compound & symmetry & system & method & mean density of states in a window of roughly ±0.2 eV centred on E$_F$ [states/eV per atom] & mean carrier speed at the Fermi energy [10⁵ m/s] & strain energy E$_s$ [meV/atom] & mean in-plane stress (negative in compression) [GPa] \\
\hline
IrAgCuIn & Pmmm & -2.25% biaxial strain in the (001) plane, other dimensions held & DFT-r2SCAN & 0.239 & 7.501 & 21.22 & -9.971 \\